DFT results

antiparallel CdCl$_2$/SnSe$_2$ heterobilayer (CdCl$_2$ on top) at the midpoint between the AbC AcB and AbC BaC stackings, sites lettered from the bottom, anions in capitals, strained to a common lattice | rev-vdW-DF2 (remark: not checked against measurements) | electrostatic potential step (vacuum above minus below): 65.6 mV
bilayer of WSiGeN4 (N-Ge-N-W-N-Si-N from the bottom) on MoSi2N4 in AbBcBbA BcCaCcB stacking, sites lettered from the bottom, anions in capitals, strained to a common lattice | HSE06-D3(BJ) on r²SCAN+rVV10 geometries (remark: not checked against measurements) | electrostatic potential step (vacuum above minus below): 696.0 mV
ZrSSe (S-Zr-Se from the bottom) on SnSe$_2$ bilayer with the top layer displaced halfway from the AbC AcB toward the AbC BaC stacking, sites lettered from the bottom, anions in capitals, strained to a common lattice | HSE06-D3(BJ) on r²SCAN+rVV10 geometries (remark: not checked against measurements) | electrostatic potential step (vacuum above minus below): -93.8 mV
a bilayer of α-In2Se3-type Al2Te3 (fourfold side down) in AbBcA BaAcB stacking, sites lettered from the bottom, anions in capitals | HSE06-D3(BJ) on r²SCAN+rVV10 geometries (remark: not checked against measurements; rough, as the gap is nearly or fully closed) | electrostatic potential step (vacuum above minus below): -2837.3 mV
ZrSSe/SnS$_2$ van der Waals bilayer midway between AbC AbC and AbC BcA stacking, upper ZrSSe layer with Se facing SnS$_2$, S facing vacuum and Zr in between, sites lettered from the bottom, anions in capitals, strained to a common lattice | optB86b-vdW (remark: not checked against measurements) | electrostatic potential step (vacuum above minus below): 48.4 mV
bilayer of H-MoSTe (Te-Mo-S from the bottom) on H-MoSTe (S-Mo-Te from the bottom) in AbA BcB stacking, sites lettered from the bottom, anions in capitals | rev-vdW-DF2 (remark: not checked against measurements) | electrostatic potential step (vacuum above minus below): -21.7 mV | interlayer shear mode of rigid layers: 16.1 cm-1 | interlayer breathing mode of rigid layers: 27.7 cm-1 | splitting of the top two valence bands at K: 37 meV | mean electrostatic potential at the upper layer's atoms minus the lower's: -16.8 mV
a bilayer of GaSe-type Ga2SeTe (Te-Ga-Ga-Se from the bottom) on GaSe-type Ga2SeTe (Se-Ga-Ga-Te from the bottom) in AbbA BccB stacking, sites lettered from the bottom, anions in capitals | optB86b-vdW (remark: not checked against measurements) | electrostatic potential step (vacuum above minus below): -36.5 mV | interlayer shear mode of rigid layers: 13.1 cm-1 | interlayer breathing mode of rigid layers: 22.9 cm-1 | mean electrostatic potential at the upper layer's atoms minus the lower's: -37.7 mV
a bilayer of GaSe-type In2SeTe (Se-In-In-Te from the bottom) midway between AbbA BaaB and AbbA CbbC stacking, sites lettered from the bottom, anions in capitals | HSE06-D3(BJ) on r²SCAN+rVV10 geometries (remark: not checked against measurements) | electrostatic potential step (vacuum above minus below): 519.9 mV
vertically stacked bilayer of ZrSSe over ZrS$_2$ (ZrSSe ordered S-Zr-Se from below) in AbC AbC stacking, sites lettered from the bottom, anions in capitals, strained to a common lattice | rev-vdW-DF2 (remark: not checked against measurements) | electrostatic potential step (vacuum above minus below): -15.5 mV | interlayer shear mode of rigid layers: 19.7 cm-1 | interlayer breathing mode of rigid layers: 39.6 cm-1
an antiparallel bilayer of CdI2-type ZnBr2 on SnSe2 midway between AbC AcB and AbC BaC stacking, sites lettered from the bottom, anions in capitals, strained to a common lattice | HSE06-D3(BJ) on r²SCAN+rVV10 geometries (remark: not checked against measurements) | electrostatic potential step (vacuum above minus below): 71.0 mV
AbbA BccB In$_2$SSe homobilayer of GaSe-type layers, sequence S-In-In-Se / Se-In-In-S from the bottom up, sites lettered from the bottom, anions in capitals | HSE06-D3(BJ) on r²SCAN+rVV10 geometries (remark: not checked against measurements) | electrostatic potential step (vacuum above minus below): -5.7 mV
bilayer of GaSe-type Ga2SSe (S-Ga-Ga-Se from the bottom) on GaS in AbbA AbbA stacking, sites lettered from the bottom, anions in capitals, strained to a common lattice | rev-vdW-DF2 (remark: not checked against measurements) | electrostatic potential step (vacuum above minus below): 249.1 mV
BP–WSSe bilayer in AbA Ba stacking, with BP on the S face of WSSe (Se-W-S from the bottom), sites lettered from the bottom, anions in capitals, strained to a common lattice | rev-vdW-DF2 (remark: not checked against measurements) | electrostatic potential step (vacuum above minus below): -640.9 mV | interlayer shear mode of rigid layers: 12.1 cm-1 | interlayer breathing mode of rigid layers: 52.8 cm-1
R-type (parallel) bilayer GaS with the stacking sequence AbbA BccB, under a vertical pressure of 1 GPa, sites lettered from the bottom, anions in capitals | HSE06-D3(BJ) on r²SCAN+rVV10 geometries (remark: not checked against measurements) | electrostatic potential step (vacuum above minus below): -11.2 mV
HfSSe (Se-Hf-S from the bottom) on HfSe$_2$ bilayer with the top layer displaced halfway from the AbC AcB toward the AbC BaC stacking, sites lettered from the bottom, anions in capitals, strained to a common lattice | optB86b-vdW (remark: not checked against measurements) | electrostatic potential step (vacuum above minus below): 29.6 mV
an antiparallel bilayer of MgBr2 on HfSe2 in AbC BaC stacking, sites lettered from the bottom, anions in capitals, strained to a common lattice | HSE06-D3(BJ) on r²SCAN+rVV10 geometries (remark: not checked against measurements) | electrostatic potential step (vacuum above minus below): 56.7 mV